DFT results

At the HSE06 ΔSCF on r2SCAN+rVV10 geometries level, an S atom (in C2H5S; bonded to C, and to 3 Y of the surface) of reacted EtSH (split into C2H5S (on Y) and H (on O)) on Y$_{2}$O$_{3}$(111) (bixbyite, fluorinated, bridging F at 3.1 nm⁻²) (coverage 0.52 per nm²) (remark: not checked against measurements; other products may be lower) shows a S 2p3/2 binding energy minus that of S attached to H and C in gaseous CH3CH2SH of -3.06 eV.

According to HISS, interstitial O near the interface of SiO2 on 4H-SiC(11-20) (0.8 Å into the amorphous SiO2 from interface 1, bonded to 2 Si at charge +1, bonded to 2 Si at charge -2, Fermi level at the VBM of 4H-SiC, against O2 molecules) (remark: one site in one model; the defect moves or rebonds away from this site; not checked against measurements) has an E$_{f}$ (q = 0) of 0.52 eV.

According to LAK on r2SCAN geometries, an O atom (bonded to 1 In and 2 Ga; 2.65 Å from the defect) at interstitial H (charge -1; as a hydroxyl; nearest metals In at 2.6 Å, Ga at 2.6 Å, In at 2.7 Å, Ga at 2.8 Å and In at 2.8 Å) in amorphous In-Ga-Zn oxide (In:Ga:Zn = 2:3:1) (remark: such values missed their lab check; a learned potential made the glass; metals trap two of the electrons, and in HSE06 such forms are almost never as stable as charge +1; includes a lasting rearrangement of the glass) has a ¹⁷O quadrupolar coupling constant C_Q of 5.14 MHz.

At the DD-PBE0 on HSE06 geometries level, Zr$_{\mathrm{In}}$-Vac$_{\mathrm{In}}$ in bixbyite In$_{2}$O$_{3}$ (space group Ia$\bar{3}$, No. 206) (charge -1, spin 1/2, on the In site with 6 O at a mean 2.18 Å and the In site with 6 O at a mean 2.19 Å, about C1 symmetry, nucleus: In with 6 O at 2.14 to 2.20 Å, 4.51 Å from the atom with the most spin) (remark: this charge is never the stable one; the isotropic part lacks core polarization) shows a Fermi contact hyperfine parameter a of ¹¹⁵In of -21.9 MHz and an anisotropic ¹¹⁵In hyperfine interaction constant b (A∥ = a + 2b) of 1.16 MHz.

According to LAK ΔSCF on r2SCAN geometries, the mean line of the regular Al atoms 3 to 5.5 Å from the metal in the amorphous Al2O3 in a stack of Al$_{2}$O$_{3}$ (amorphous) between the (110) faces of two molybdenum electrodes (remark: one small model of the interface; the stack has a lower, rebuilt form; the oxide's binding energies are probably too high) has an Al 2p BE (vs. E$_{F}$, calibrated to one measured line) of 75.28 eV.

According to GGA-PBEsol, an adsorbed platinum cluster of 3 atoms on single-layer MoSe$_{2}$ (unreacted with the surface) (remark: the same calculation in r2SCAN+rVV10 missed its lab check) has a flat-lying to heaped or upright conversion energy of -0.86 eV.

At the harmonic transition-state theory on optB88-vdW//rev-vdW-DF2 level, breakdown of SiI$_{2}$(CH$_{3}$)$_{2}$ already adsorbed on copper (111) into SiI$_{2}$CH$_{3}$* and CH$_{3}$* (remark: the same calculation in rev-vdW-DF2 missed its lab check on barriers; the path may rise further; only an estimate, as no saddle converged; further bonds break past the saddle) shows a log10(k$_{f}$/s⁻¹) at 200 °C of 1.9, a log10(k$_{f}$/s⁻¹) at 300 °C of 4.0, a log10(k$_{f}$/s⁻¹) at 400 °C of 5.5 and a log10 of the fraction of gas-phase collisions with the surface that lead to reaction at 300 °C of -5.7.

At the HISS level, P$_{\mathrm{Si}}$ in zircon (ZrSiO$_{4}$) (net spin 1 μB at charge 0 and 0 μB at charge -1, in a metastable form at charge 0) (remark: one charge is never the lowest (negative U); it has rearranged away from the named sites; a lower electronic state was found; such values missed their lab check) shows a vertical defect-to-conduction-band transition energy, initial charge -1 of 5.16 eV and a vertical emission energy for radiative hole capture at charge state -1 of 2.25 eV.

According to ωB97M-V/C-PCM//B3LYP-D4, aqueous-phase scission of the aluminum–phosphorus bond in Al(OH)$_{2}$(H$_{2}$O)-PH$_{2}$ (a molecular model for AlP) by the OH⁻ ion (3 further explicit waters, etchant at 1 mol/L, hydrolysis) (remark: this method missed its lab check; the metal has fewer neighbors than in many solids, so may react far more easily than its film; the metal may hold too few waters; ωB97M-V's barriers on metals are below measured ones) has a ΔG‡(25 °C, largest rise from reactants or any earlier minimum) of 36.2 kJ mol⁻¹ and a log10 of the Eyring rate constant per bond (s⁻¹) at 25 °C and 1 M etchant of 6.4.

According to ωB97M-V/SMD//B3LYP-D4, the third transition state in the aqueous cleavage of the Si-N bond of Si(NHSiH3)2(NH2)-NH2 (a cluster model of silicon nitride) by two HF (3 further explicit waters, etchant at 1 mol/L, its parts already together, associative path; at this point: Si-N breaks) has a Wiberg bond index of the Si–N bond to the leaving group of 0.06, an IAO charge on the central Si atom of 1.88 e and a leaving-nitrogen IAO charge of -0.86 e.

At the r2SCAN+rVV10 level, Ca/Ti co-substituted Al$_{0.67}$Sc$_{0.33}$N in the layered hexagonal phase, kept flat, with cation-site fractions of 8.33% and 8.33%, respectively (stress-free, one quasi-random Al24Sc16Ti4Ca4N48 cell) shows an effective coordination number of Ca of 4.9, a mean interatomic distance from Ca to its bonded neighbors of 2.269 Å, an effective coordination number of N of 4.4 and a mean interatomic distance from N to its bonded neighbors of 2.040 Å.

According to HSE, Fe$_{\mathrm{Ga}}$-P$_{\mathrm{N}}$ in wurtzite GaN (space group P6$_{3}$mc, No. 186) (charge 0, spin 5/2, about C3v symmetry, nucleus: Ga with 4 N at 1.94 to 1.96 Å, 3.22 Å from the atom with the most spin, mean of 6 alike) has a nuclear quadrupole coupling constant (NQCC) of gallium-69 of 4.61 MHz, a nuclear quadrupole coupling asymmetry η of 0.30, a net unpaired spin inside the atomic Voronoi polyhedron of 0.009 electrons, a N$_{s}$↑ − N$_{s}$↓ in the atom's PAW sphere of 0.002 electrons, a site-projected net spin of p character (PAW sphere) of 0.004 electrons and an atomic d spin population ρ$_{d}$ (PAW sphere) of 0.004 electrons.

According to HSE06 (relaxed in HSE06), an O vacancy holding two H in amorphous Ga-Zn oxide (Ga:Zn = 1:5) (remark: a learned potential made the glass; not checked against measurements; the RPA puts such levels lower in energy) has a transition energy E(+2/0), standard deviation over sites of 0.32 eV and a site-to-site standard deviation of the +2/0 thermodynamic transition level, allowing any energy-lowering hop in each charge state of 0.32 eV.

According to LAK on r2SCAN geometries, an In atom (bonded to 5 O; 3.66 Å from the defect) at interstitial H (charge +1; as a hydroxyl; nearest metals In at 2.6 Å, Ga at 2.7 Å, In at 2.7 Å, In at 3.3 Å and In at 3.4 Å) in amorphous In-Ga-Zn oxide (In:Ga:Zn = 10:1:1) (remark: such values missed their lab check, which had only other elements; a learned potential made the glass; includes a lasting rearrangement of the glass) has a C_Q(¹¹⁵In) of -135 MHz.

According to harmonic transition-state theory on rev-vdW-DF2, SiH$_{3}$N(CH$_{3}$)$_{2}$* dissociation to SiH$_{2}$N(CH$_{3}$)$_{2}$* + H* on the Ru/Si termination of CsCl-type RuSi(110), F-precovered at 12.3 nm⁻² (0.97 nm² cell) (remark: this method missed its lab check on clean surfaces' barriers; the layer has a lower arrangement that the search missed; the surface itself rearranges; counts from the reactant's rearranged layer; may include a further rebuilding of the surface; any barrier to entering the layer is left out; may be too fast, as any rise to the separated fragments isn't counted) has a decadic logarithm of the reactive sticking coefficient at 300 °C in the absence of blocking by the layer of 0.0.

At the r²SCAN level, P$_{\mathrm{Si}}$-S$_{\mathrm{C}}$ in 4H-SiC (space group P6$_{3}$mc, No. 186) (4H polytype, charge +1, Cs symmetry, local vibrational mode: the 3rd highest of 3, mostly of atoms other than the defect's P, in a phonon gap) shows a fraction of the mode's kinetic energy on a C atom 1.80 Å from the defect's P atom (larger fraction of 2 such atoms) of 0.43, a lesser of the fractional contributions to the mode kinetic energy from the 2 C neighbours 1.80 Å away from the P of the defect of 0.13, a fraction of the mode's kinetic energy on a Si atom 2.48 Å from the defect's P atom (larger fraction of 2 such atoms) of 0.12, a kinetic energy distribution (KED) fraction for one carbon atom 1.81 Å from the defect's phosphorus of 0.05 and a lesser of the fractional contributions to the mode kinetic energy from the 2 Si neighbours 2.48 Å away from the P of the defect of 0.04.

At the HISS level, oxygen-vacancy–hydrogen complex near the interface of an amorphous La$_{2}$O$_{3}$ film on amorphous HfO$_{2}$ (0.5 Å into the amorphous HfO2 from interface 1) (remark: one site in one model; a lower structure may be missing; the passivant doesn't stay bonded at the defect; includes a wider rearrangement of the stack; not checked against measurements) shows an energy change on passivation, atoms exchanged with H$_{2}$ molecules, Fermi level at midgap of amorphous La$_{2}$O$_{3}$ (negative if exothermic) of -0.99 eV.

At the DD-RSH-CAM level, Sr$_{\mathrm{In}}$ in ordered In$_{0.75}$Al$_{0.25}$As (space group P$\bar{4}$3m, No. 215) (an ordered alloy) shows a nearest-neighbour Sr–As distance, charge state +1 of 2.89 Å, a distance of the Sr atom from the lattice site, charge +1 of 0.88 Å, a nearest-neighbour Sr–As distance, charge state 0 of 2.89 Å, a distance of the Sr atom from the lattice site, charge 0 of 0.53 Å, a nearest-neighbour Sr–As distance, charge state -1 of 2.87 Å and a distance of the Sr atom from the lattice site, charge -1 of 0.07 Å.

According to HSE, Na$_{\mathrm{Al}}$ in wurtzite AlN (space group P6$_{3}$mc, No. 186) (charge +2, spin 1, about C3v symmetry, nucleus: N with 3 Al at 1.89 to 1.92 Å and 1 Na at 2.21 Å, with the most spin, mean of 3 alike) (remark: the ground state is unsure; may be spin-contaminated) has an isotropic ¹⁴N hfcc of 9.78 MHz, an axial part b of the ¹⁴N hyperfine interaction (A∥ = a$_{iso}$ + 2b) of 18.1 MHz, a C$_{Q}$(¹⁴N) of 5.68 MHz, a nuclear quadrupole coupling asymmetry η of 0.01, a net unpaired spin inside the atomic Voronoi polyhedron of 0.774 electrons and a N$_{s}$↑ − N$_{s}$↓ in the atom's PAW sphere of 0.017 electrons.

At the RPBE ΔSCF on r2SCAN+rVV10 geometries level, a C atom (in a molecule with no bond to the surface; bonded to 2 H, C and Ga; one of 3 alike) of intact adsorbed GaEt3 on pristine Rh(111) (coverage 1.01 per nm²) (remark: not checked against measurements; at best metastable, as a reacted form is lower; a charge-transfer final state, so the main line may lie higher) shows a core-level C 1s binding-energy shift (relative to C bonded to 2 H, C and Ga in gaseous GaEt3, after adding the adsorbate-free surface's work function) of -0.89 eV.

At the ωB97X-D3(BJ) level, the product complex of the gas-phase protolysis Ir(OH)2F4 + H2O → Ir(OH)3F3 + HF (quartet) shows an Ir-F bond length (bond that breaks during the reaction) of 3.58 Å, a Mayer bond order of the reaction's scissile Ir–F bond of 0.03, a H-O bond length (bond that breaks during the reaction) of 3.62 Å, a Mayer bond order of the reaction's scissile H–O bond of 0.00, an Ir–O distance (bond formed in the reaction) of 1.87 Å and a Mayer bond order of the Ir–O bond formed in the reaction of 1.15.

At the RPBE//r2SCAN+rVV10 level, the etch step (*N)3Si(NH2) + HF(g) + NH3(g) → (*N)3SiF + NH3(g) + NH3(g) (HF replacing NH2, with NH3 as the proton's relay) on β-Si3N4(10-10) with 4.5 NH2 and 4.5 NH per nm² (1.32 nm² cell) (remark: r2SCAN+rVV10 missed its lab check on barriers) shows a ΔE‡ relative to the initial state of the path of 0.78 eV.

At the r2SCAN ΔSCF level, an O atom (bonded to 3 Zr at 2.07 to 2.23 Å; 0.6 Å from the defect's centre; 4.5 Å into the amorphous ZrO2 from the electrode's outer plane) at an O vacancy (3.9 Å into the amorphous ZrO2 from the electrode's outer plane) in a stack of TiN(001)–amorphous ZrO$_{2}$–TiN(001) junction with O added at an areal density of 5.2 nm⁻² (remark: atoms' shifts narrowly missed their lab check; one small model of the interface; includes a wider rearrangement of the stack; atoms move off their sites; the defect has rebonded away from its first site) shows an O 1s CLS vs. the same atom with the defect absent of 0.37 eV.

At the r²SCAN level, N$_{\mathrm{i}}$-O$_{\mathrm{i}}$ in diamond cubic Si (net spin 1 μB at charge 0 and 0 μB at charge -1) (remark: one charge is never the lowest (negative U); such values missed their lab check) shows a reorganisation energy λ for q = 0, starting at the q = -1 equilibrium geometry of 0.18 eV, a S (q = 0, from the q = -1 geometry) of 9.5, an effective vibrational energy ħΩ of the charge 0 state along the 0/-1 configuration coordinate of 19 meV, a reorganisation energy λ for q = -1, starting at the q = 0 equilibrium geometry of 0.14 eV, a S (q = -1, from the q = 0 geometry) of 7.7 and an effective vibrational energy ħΩ of the charge -1 state along the 0/-1 configuration coordinate of 18 meV.

At the PBEsol on HSE06 geometries level, Mg$_{\mathrm{Al}}$-Si$_{\mathrm{Al}}$ in theta-Al$_{2}$O$_{3}$ (space group C2/m, No. 12) (charge -1, spin 1/2, on the Al site with 4 O at a mean 1.77 Å and the Al site with 6 O at a mean 1.93 Å, about C1 symmetry, nucleus: O with 1 Si at 1.77 Å and 3 Al at 1.96 to 2.03 Å, 1.77 Å from the atom with the most spin) (remark: this charge is never the stable one) shows a ¹⁷O isotropic hyperfine coupling constant of -117 MHz, an anisotropic part b of the ¹⁷O hyperfine interaction (A∥ = a$_{iso}$ + 2b) of -8.84 MHz, an e²qQ/h for ¹⁷O of -2.71 MHz and a net unpaired spin inside the atomic Voronoi polyhedron of 0.074 electrons.

According to HSE06 ΔSCF, a Hf atom (bonded to 5 O at 1.95 to 2.12 Å; 2.1 Å from the defect's centre; 1.7 Å into the monoclinic HfO2 from the interface) at an O vacancy (charge +2; 3.5 Å into the monoclinic HfO2 from the interface) in a stack of HfO$_{2}$ (monoclinic, (001) orientation) on SiO$_{2}$ (amorphous) (remark: atoms' shifts narrowly missed their lab check; one small model of the interface; atoms move off their sites; the defect has rebonded away from its first site; the frozen core made Hf's shifts 21% too large in test molecules) has a Hf 4f core-electron binding energy (CEBE) minus its mean inside the monoclinic HfO$_{2}$ without the defect of 1.16 eV.

At the HISS level, an O vacancy near the interface of a-HfO$_{2}$ on ML WS$_{2}$ (6.1 Å into the amorphous HfO2 from interface 2, at a site bonded to 3 Hf) (remark: one site in one model; one charge is only metastable; the same calculation in HSE06 missed its lab check) shows an E$_{t}$ − E$_{V}$ (+1/0, ML WS$_{2}$) of 2.86 eV.

At the r2SCAN ΔSCF on r2SCAN+rVV10 geometries level, an N atom (in C2H6N; bonded to 2 C, and to 2 Mo of the surface; one of 2 alike) of the adsorbed product of the step Ti(NMe2)3* → Ti(NMe2)2* + NMe2* (earlier: Ti(NMe2)4 dissociates at its bond to NMe2) on pristine Mo(110) (coverage 0.89 per nm²) (remark: not checked against measurements; the product may have lower forms) shows a N 1s binding energy shift with respect to N bound to 2 C and one Ti in gas-phase TDMAT (work function of the adsorbate-free surface added) of 0.23 eV, an initial-state part of the N 1s shift (relative to N bonded to 2 C and Ti in gaseous Ti(NMe2)4, after adding the adsorbate-free surface's work function) of 2.43 eV and a final-state (screening) part of the N 1s shift (relative to N bonded to 2 C and Ti in gaseous Ti(NMe2)4, after adding the adsorbate-free surface's work function) of -2.20 eV.

According to r2SCAN ΔSCF on r2SCAN+rVV10 geometries, a C atom (bonded to O and Co; C-O 1.16 Å, C-Co 1.72 Å) of intact adsorbed dicobalt hexacarbonyl tert-butylacetylene on bare, unpassivated amorphous InGaZnO$_{4}$ (coverage 0.86 per nm²) (remark: not checked against measurements; one small patch, and a learned potential made the glass) has an initial-state part of the C 1s shift (relative to C bonded to O and Co in gaseous CCTBA, a mean over 6 such atoms) of 1.37 eV.

At the r²SCAN level, cleavage on the (110) plane of Ir (space group Fm$\bar{3}$m, No. 225) (cut between atomic planes 1.36 Å apart) (remark: not checked against measurements; r2SCAN probably overstates the clean faces' magnetism) shows a relaxed cleavage energy (sum over both faces, 1×1 cell) of 6.35 J/m^2, an unrelaxed work of separation (both surfaces combined) of 6.78 J/m^2, a theoretical cohesive strength for rigid-block separation of 40.8 GPa, a separation δ at maximum traction of 0.52 Å and an unrelaxed work of separation per bond broken of 0.74 eV.

At the GGA-PBEsol level, 6-atom Sn nucleus on an Ag(111) substrate (unreacted with the surface) (remark: the same calculation in r2SCAN+rVV10 missed its lab check) shows a flat-lying to heaped or upright conversion energy of 0.41 eV.

According to rev-vdW-DF2//r2SCAN+rVV10, the removal of one surface atom as WCl5(g) on W(110) with 10.6 Cl atoms per nm² coadsorbed with a pre-existing (2×1) half monolayer of O in three-fold hollow sites (1.13 nm² cell) (remark: not checked against measurements; a rebuilt layer, which a real surface needn't reach; an upper bound) has a removal energy of the most easily removed site found, with surface species providing any ligands of 0.14 eV.